Calculations on C13Sb2H2Br6 (P-1) with r²SCAN+rVV10 yield a net magnetic moment μ of 0.0 μB per atom.